r2SCAN+rVV10 shifted to the HSE06 gap run on RbTlGeSe2S (space group C2/m, monoclinic) finished: calculated absorption threshold measured from the band-gap energy = 0.38 eV, lowest photon energy with direct absorption coefficient α_dir ≥ 10 μm⁻¹ = 2.80 eV, α_dir(589 nm) = 0.00 per μm, η_max of an ideal 0.5 μm thick solar cell (direct transitions only) = 8.7 %